α-cristobalite SiO$_{2}$(101) surface with 4.9 single silanol groups per nm², surface O atom (bonded to H and Si, and to Al of the adsorbate; 0.1 Å above the adsorbate-free surface's top heavy atom) beside intact adsorbed Al(NEt2)3, surface coverage 0.61 nm⁻² by PBEsol ΔSCF on r2SCAN+rVV10 geometries (remark: its lab check passed, but had no case like this; at best metastable, as a reacted form is lower) -> O 1s binding energy (referenced to the vacuum level of the adsorbate-free surface, calibrated to one measured line) 539.42 eV, O 1s core-level shift with respect to the substrate line 1.47 eV
fluorinated monoclinic HfO2(-111), with 18.3 F per nm², O atom (bonded to C, and to Hf of the surface) of intact adsorbed EtCOOH, coverage 0.76 per nm² by HSE06 ΔSCF on r2SCAN+rVV10 geometries (remark: its lab check passed, but had no case like this; the surface is metastable, as it has a lower form; a bond of the surface opens) -> O 1s binding energy (referenced to the vacuum level of the adsorbate-free surface, calibrated to one measured line) 539.25 eV, O 1s core-level shift with respect to the substrate line 1.30 eV